First-principles data

1. CaSnGe (space group No. 63): r2SCAN+rVV10 atomic volume 25.7 Å³ per atom
2. Y2Co2BeSi (space group No. 12), (10-1) surface: DFT (r2SCAN) surface energy γ 1.28 J m⁻²
3. SrCaSi (space group No. 62), start: r²SCAN: G0W0 from r2SCAN minimum direct G0W0 band gap (r2SCAN starting point) 1.00 eV, G₀W₀/r²SCAN gap difference E_g(direct) − E_g(fundamental) 0.02 eV
4. Ti6Ru6OsAl (space group No. 12): DFT (r2SCAN) magnetic moment per atom 0.00 μ_B/atom
5. NaPdIn2Pb2 (space group Cmcm): DFT (r2SCAN) bulk modulus K 49 GPa
6. TlCa15YSi7O32 (space group Pm): PBE0 crystal density 3.39 g/cc, decomposition energy ΔE_d (compound minus competing phases) 25 meV atom⁻¹
7. BeGa2Si2O8 (space group No. 142): hybrid DFT (HSE06) calculated E_g (direct) 6.45 eV
8. KTi4GeO2Te2 (space group No. 123): DFT (r2SCAN) formation energy from the elements -1.67 eV/atom
9. Ni6Pt24PbBi (space group P4/mmm): DFT (r2SCAN) (remark: the magnetic order is undecided) magnetic moment per atom 0.36 μ_B/atom
10. Hf3SnO2(AsO4)4 (space group No. 8): DFT (r2SCAN) magnetic moment per atom 0.00 μ_B/atom
11. 3R-MoTe2 (space group R3m): r2SCAN+rVV10 elastic shear modulus 27 GPa, modulus of elasticity in tension 66 GPa
12. RbAlTh2Ti2O10 (space group No. 14): DFT (PBEsol) bulk modulus K 89 GPa
13. CuAsTe (space group No. 164): DFT (r2SCAN) magnetic moment per atom 0.00 μ_B/atom
14. CaY2HfSe6 (space group C2/m): r2SCAN+rVV10 bulk modulus K 40 GPa
15. Ni5AlSi (space group No. 123), (312) surface: DFT (r2SCAN) surface energy γ 2.21 J m⁻²
16. LiCu3 (space group No. 59), (100) surface: DFT (r2SCAN) electron work function 4.07 eV
17. Pd5RhTe4 (space group No. 1): DFT (r2SCAN) formation energy from the elements -0.35 eV/atom
18. Ba2Cd3O5 (space group No. 71), (103) surface: DFT (r2SCAN) surface energy γ 0.68 J m⁻²
19. ordered ZrFeGe0.5Si0.5 (space group No. 31): DFT (r2SCAN) average formation energy E_f for a vacancy set 2.34 eV
20. Yb2Pd6Si (space group No. 166): DFT (LDA) (remark: the magnetic order is undecided) maximum local magnetic moment 0.24 μ_B, μ_0M_s 0.04 T, magnitude of the spin polarization at the Fermi level 79 %, energetic preference for ferromagnetism over the lowest-lying alternative ordering 0.0 meV per magnetic atom
21. Pd15PtGe5Te6 (space group No. 8): DFT (r2SCAN) magnetic moment per atom 0.00 μ_B/atom
22. CdBe4Te5 (space group No. 31): r2SCAN+rVV10 atomic volume 24.5 Å³ per atom
23. CsAlTe2 (space group C2/c): hybrid DFT (HSE06) calculated E_g (direct) 2.87 eV, calculated E_g^SOC 2.79 eV
24. NaB4C2N3 (space group No. 15): hybrid DFT (HSE06) calculated E_g 3.18 eV